Calculated properties

SrCa3C4O12 (R32, no. 155) by r2SCAN → bulk modulus (K) 76.1 GPa
CrYO4F (C2/m, no. 12) by r2SCAN → bulk modulus (K) 76.4 GPa
Be2BO3I (R-3c, no. 167) by r2SCAN → bulk modulus (K) 78.1 GPa
Ag3Se2 (P-42_1m, no. 113) by r2SCAN → bulk modulus (K) 58.8 GPa
CH3O7PrS (P4_3, no. 78) by r²SCAN+rVV10 → bulk modulus (K) 46.0 GPa
Ni6Ca3Ge2 (Im-3m, no. 229) by r2SCAN → bulk modulus (K) 94.1 GPa
Ba2RhN (I-42d) by r²SCAN+rVV10 → bulk modulus (K) 39.0 GPa
Y3CTe (Cmcm, no. 63) by r2SCAN → bulk modulus (K) 70.9 GPa
LaCsP4O12 (P2_1, no. 4) by r2SCAN → bulk modulus (K) 45.2 GPa
La2CuSi2 (C2/m) by r2SCAN → bulk modulus (K) 52.3 GPa
CrVNb (Imma, no. 74) by r2SCAN → bulk modulus (K) 196 GPa
W2TeSeS2 (P3m1, no. 156) by r²SCAN+rVV10 → bulk modulus (K) 39.5 GPa